Calculated properties

ZrN (Fm-3m), cleavage on the (210) plane, with a stepped cut in a cell of 4.59 × 10.25 Å; PBEsol on rescaled r2SCAN geometries (remark: not checked against measurements; may be of another magnetic state); relaxed work of separation W_sep for the lowest-energy structure found with r2SCAN (both surfaces combined) 4.46 J/m2